Simulation summary

Crystal  Symmetry  Method  Remark  Mixing enthalpy with respect to C2/m HgIn$_2$PbCl$_4$ and C2/m HgIn$_2$PbI$_4$ [meV per atom]
HgIn2PbI2Cl2  Cm  optPBE-vdW  doubtful: it includes the strain energy of another functional's geometry  10.74